Formula; Case; Functional; Remark; Al–Si separation averaged over 4 neighbours of the defect's aluminum atom (64-site supercell) [Å]; net μ_spin [μ_B]
diamond cubic Si; substitutional Al atom adjacent to an interstitial Co atom (Al_Si–Co_i), charge state 0, C_3v symmetry; DFT (r2SCAN); further local modes may be missing; 2.437; 2